Calculated properties

1. purple gold (Al2Au), Pb atom occupying an Al lattice site, 1/16 substitution: DFT-HSE06 density of states within about 0.4 eV of the Fermi level 0.246 states/eV per atom
2. Mg4In2N (I41/amd): DFT-HSE06 density of states within about 0.4 eV of the Fermi level 0.137 states/eV per atom
3. Pd4Te (P-421c), (001) surface, 8.6 Å film: DFT-PBEsol density of states within about 0.2 eV of the Fermi level 0.804 states/eV per atom
4. PtZrSSe3 (Pm), neutral Pt-on-Zr antisite defect, supercell size: 24 atoms: GW (G0W0 from HSE06) calculated widest gap near the Fermi level 1.197 eV, calculated gap between filled and empty levels 1.197 eV
5. Co6WNb (P-6m2), Fe atom occupying a Co lattice site (site 1 of 2), 1/18 substitution: DFT-PBEsol density of states within about 0.4 eV of the Fermi level 0.954 states/eV per atom
6. Zr9Si15Ge2C22 (P3), pair in the close arrangement: DFT-r2SCAN (remark: doubtful: the cells may differ in a second way, such as a distortion that only some of them made, so their differences needn't come from the stated change) interaction energy of the pair (negative for attraction) 1.198 eV
7. Sc4Ag2CuAl (R-3m): DFT-PBEsol bulk modulus 91 GPa
8. NaGdSe2 (R-3m), (11-20) surface, 6.2 Å film: DFT-PBEsol electron affinity 3.69 eV
9. Ru2P3N (Pm): DFT-r2SCAN mean distance from N to its nearest neighbour 1.760 Å, mean distance from P to its nearest neighbour 1.988 Å
10. RuIn7Sb8 (P-4m2), far configuration: DFT-r2SCAN (remark: doubtful) net spin moment of the cell 0.500 μB, largest spin moment on one atom 0.135 μB, interaction energy of the pair (negative for attraction) -0.089 eV
11. Sc4CSb2 (I4/mmm), Sn atom occupying a Sb lattice site, 1/10 substitution: DFT-r2SCAN lattice constant a 4.453 Å, lattice constant c 14.80 Å, mean distance from the doped site to its 9 nearest neighbours 3.090 Å, change in volume per atom 0.128 %
12. HfSe3 (P2_1/m), Co atom occupying a Se lattice site (site 1 of 3), 1/24 substitution: r²SCAN+rVV10 (remark: doubtful: the moment doesn't fit the electron count, so bands are partly filled on this k-mesh) net spin moment of the cell 2 μB, largest spin moment on one atom 1.867 μB
13. SnNiCu2 (P4/nmm): HISS density of states within about 0.4 eV of the Fermi level 0.282 states/eV per atom
14. InB5N4As2 (Cm), neutral B vacancy (site 1 of 5), 36-atom cell: DFT-HSE06 calculated gap between filled and empty levels 0.000 eV
15. Sn5Ag6 (C2/c), neutral Ag self-interstitial, supercell size: 44 atoms, chemical potential limit: Sn-rich: vdW-DF-cx (remark: doubtful: it includes the strain energy of another functional's geometry) defect formation energy -0.23 eV
16. Al6PtLa2Si4 (R-3m): DFT-PBEsol calculated band gap 0.00 eV
17. Au2Sb (P63/mmc), (0001) surface, 4.3 Å film: DFT-PBEsol surface energy 1.28 J/m2
18. Zn4Sc5La (P4/mmm), (110)-oriented surface, 9.4 Å thick film: DFT (LDA) work function 3.69 eV
19. V7Co (I4/mmm), (100) surface, 10.3 Å film: DFT-PBEsol work function 4.78 eV
20. CdCaBaSb2 (Cmc2_1), neutral Cd self-interstitial, 30-atom supercell, referenced to the pure elements: DFT-HSE06 (remark: doubtful: it includes the strain energy of another functional's geometry) defect formation energy 1.28 eV
21. In5Ag2 (I4/mmm): MS-B86bl density of states within about 0.4 eV of the Fermi level 0.390 states/eV per atom
22. CdSiN2 (Pna2_1), (010)-oriented surface, 6.7 Å thick film: DFT-PBEsol electron affinity 4.24 eV
23. TiHfN2Se (C2/m): DFT-PBEsol energy of formation -1.55 eV/atom
24. Sn4PdIr2 (R-3m), (10-11)-oriented surface, 3.6 Å thick film: DFT-r2SCAN mean distance to the nearest neighbour 2.597 Å, distance between the film's outermost nuclei 2.229 Å, shortest distance between two atoms 2.578 Å
25. MnZrSrBaO6 (F-43m): TASK (remark: not the ground state; doubtful) mean electron mass 0.40 m_e
26. Sn2Cu (Pnma), (001)-oriented surface, 11.7 Å thick film: DFT (LDA) work function 4.75 eV
27. Ga2In2S3Te3, P atom occupying a S lattice site (site 1 of 3) in a sheet, 1/6 substitution: DFT-HSE06 calculated widest gap near the Fermi level 0.549 eV, calculated gap between filled and empty levels 0.000 eV
28. YScInN3 (Pmmn), (010) surface, 9.4 Å film: HISS (remark: doubtful: it includes the strain energy of another functional's geometry) surface energy 1.05 J/m2
29. NiPd2Pt3Co4 (P4/mmm), (110)-oriented surface, 7.5 Å thick film: DFT-r2SCAN density of states within about 0.2 eV of the Fermi level 0.927 states/eV per atom, spin polarisation near the Fermi level -63.46 %, largest spin moment on one atom 2.276 μB
30. RhCuLi2O4 (P2/m), neutral Li-on-Rh antisite defect, supercell size: 32 atoms: AM05 density of states within about 0.4 eV of the Fermi level 0.587 states/eV per atom, net spin moment of the cell 0.026 μB, largest spin moment on one atom 0.038 μB
31. AuHS (Aem2), 2D form, 1L: vdW-DF3-opt2 ionization energy 4.74 eV
32. ordered CdS0.2Te0.8 (Cm), (010)-oriented surface, 6.8 Å thick film: N12 calculated smallest direct gap 1.565 eV